DFT results

We ran PET-MAD-S 1.6 (machine-learned potential) on Ta2Ge (I4/mmm, no. 139) (remark: without LO-TO splitting) and found that its highest zone-center phonon is 184 cm⁻¹.
When rutile-type zirconium(IV) oxide (pressure: 6 GPa) is calculated with PET-OMat-S (machine-learned potential) (remark: without LO-TO splitting), the highest zone-center phonon is 780 cm⁻¹. Measurements on ZrO2 (monoclinic, P21/c) at ambient pressure find a highest zone-centre phonon of 757 cm⁻¹ (highest Raman-active mode, Raman spectroscopy).
We ran DFT (PBEsol) on InZn2AgSe4 (I-42m, no. 121) ((001) biaxial strain, ε = -1.5%) (remark: without LO-TO splitting) and found that its highest zone-center phonon is 222 cm⁻¹.
We ran r2SCAN meta-GGA on Ba2SnO4 (Pbam) (remark: without LO-TO splitting) and found that its highest zone-center phonon is 585 cm⁻¹.
We ran PET-OMat-S (machine-learned potential) on Sn3CdSe4 (P4/mmm, no. 123) ([100]–[001] shear strain: +4.5%) (remark: without LO-TO splitting) and found that its highest zone-center phonon is 140 cm⁻¹.
We ran DFT (PBEsol) on NiPt2YB (P4/mmm, no. 123) (remark: without LO-TO splitting) and found that its highest zone-center phonon is 519 cm⁻¹.
When ZrTe (zirconium monotelluride) (P-6m2, no. 187) is calculated with DFT-LDA (remark: without LO-TO splitting), the highest zone-center phonon is 216 cm⁻¹.
We ran DFT-LDA on Ti6O (P-31m) (remark: without LO-TO splitting) and found that its highest zone-center phonon is 543 cm⁻¹.
When ZnGePAs (R3m, no. 160) (pressure: 1 GPa) is calculated with DFT (PBEsol) (remark: without LO-TO splitting), the highest zone-center phonon is 373 cm⁻¹.
We ran PET-MAD-S 1.6 (machine-learned potential) on CdSiP2 (cadmium silicon diphosphide) (Pna21, no. 33) (remark: without LO-TO splitting) and found that its highest zone-center phonon is 481 cm⁻¹.
When HfHgBr6 (R-3, no. 148) is calculated with DFT (PBEsol) (remark: without LO-TO splitting), the highest zone-center phonon is 204 cm⁻¹.
When AgSn4 (I4/mmm) is calculated with r2SCAN meta-GGA (remark: without LO-TO splitting), the highest zone-center phonon is 108 cm⁻¹.